When Ag3BaTe3 [No. 176] is calculated with DFT-HSE06, the calculated band gap is 0.0 eV.
When delafossite GaAgO2 [No. 166] is calculated with DFT-HSE06 (remark: or more), the least vertical distance from the electrons' band to the next, near its edge, in HSE06 is 3 eV.
We ran DFT-PBEsol on the (20-1) surface of CoNi7Si8 [P-1] (no spin) and found that its work function is 5.0 eV.
We ran r2SCAN+rVV10 on RhSbSe [P213] and found that its formation energy is -0.7 eV/atom.
When Ga12TcDy4 [No. 229] is calculated with DFT-r2SCAN, the density is 8.38 g/cm³, the energy above competing phases is 21 meV/atom and the states at Fermi level is 0.53 per eV per atom.
When N6S5 [C2/c] is calculated with DFT-r2SCAN, the volume is 17 Å³/atom.
We ran DFT (LDA) on GaY3N2 [No. 194] and found that its calculated band gap is 0.0 eV.
When Co2Pd3 [R-3m] is calculated with DFT-r2SCAN, the density is 10.76 g/cm³, the energy above competing phases is 74 meV/atom, the cohesive energy is 4.30 eV/atom and the states at Fermi level is 0.97 per eV per atom.
We ran DFT-HSE06 on CrYTeO6 [No. 163] and found that its magnetic moment is 0.0 μB/atom.
We ran DFT-r2SCAN on the Ru15Sr16O48(001) surface [No. 2] (remark: on the SrO side of (001), nearest to O and Sr) and found that its barrier to splitting adsorbed H2 in r2SCAN is 0.15 eV, its barrier to splitting gaseous H2 in r2SCAN is 0.05 eV and its transition-state energy for splitting H2 in r2SCAN is 0.05 eV.
We ran r2SCAN+rVV10 on Zr3Hf6N [No. 166] and found that its magnetic moment is 0.0 μB/atom.
We ran DFT-HSE06 on InSbO4 [No. 13] and found that its calculated least direct gap is 2.99 eV and its calculated band gap with spin-orbit coupling is 2.92 eV.